Computed values

K2SrSnCl6 (space group P4/mmm) | MACE-MPA-0 (machine-learned potential) | volume 36 Å³ per atom
MnZnAl4Te8 (space group C2), biaxial ε∥ = +1%, (001) plane | DFT-PBEsol | volume 30 Å³ per atom